According to r2SCAN, Al3As2Sb [P3m1] (+1% biaxial strain in the (0001) plane) has a wavenumber of the lowest-lying optical phonon at the Brillouin zone centre (negative if imaginary) of 40.13 cm^-1.

According to LDA, LaHg2 [P6/mmm] (remark: without LO-TO splitting) has a highest phonon wavenumber at q = 0 (without LO–TO splitting) of 123 cm^-1.

According to optB88-vdW, Fe2AuNi [P2/m] has an electronic density of states near the Fermi level (within about 0.2 eV) of 0.884 states/eV per atom, a mean Fermi velocity ⟨v_F⟩ of 3.341 10⁵ m/s, a spin polarization around the Fermi energy of -63.14 % and a largest single-site spin moment (m_max) of 2.705 μ_B.

At the PBE level, rock-salt NiO (-3% biaxial strain in the (110) plane, other dimensions held) shows an electronic density of states near the Fermi level (within about 0.2 eV) of 0.651 states/eV per atom, a mean Fermi velocity ⟨v_F⟩ of 3.356 10⁵ m/s, a spin polarization around the Fermi energy of -1.01 %, a largest single-site spin moment (m_max) of 1.317 μ_B, an E(ε) − E(0) of 21.47 meV/atom and an average in-plane stress (tensile positive) of -12.66 GPa. When unstrained NiO (Fm-3m) is measured, the ordered moment is 2 μB (for Ni, bulk).

At the PET-OMAD-S (machine-learned potential) level, InBPSb [R3m] shows a B_0 of 74 GPa.

According to PET-OMat-S (machine-learned potential), GaAl2BN4 [Pm] (at 6 GPa) has a cell volume per atom of 9 Å3/atom.

According to PBEsol, SiO2 [P4_12_12] (at 4 GPa) (remark: doubtful) has an average nearest-neighbor distance ⟨d_NN⟩ of 1.615 angstrom.

According to PBE, IrCo2Ni [P4/mmm] (at 4 GPa) has a cell volume per atom of 12 Å3/atom.